DFT results

InGaZnO4 in the amorphous state, Ga atom (bonded to 4 O; 2.98 Å from the defect) at an O vacancy (charge +2; the missing O was bonded to 1 In, 1 Ga and 1 Zn; nearest metals Ga at 2.1 Å, Zn at 2.1 Å, In at 2.5 Å, Ga at 3.0 Å and Zn at 3.4 Å)
functional: r2SCAN meta-GGA
remark: not checked against measurements; a learned potential made the glass; without the cell's charged background, about 0.2 eV higher per unit of positive charge; with the core hole its sign may differ
initial-state Ga 1s binding-energy shift (relative to its element's mean in the defect-free film): 0.11 eV
initial-state Ga 1s binding-energy shift (relative to the same atom without the defect): 0.02 eV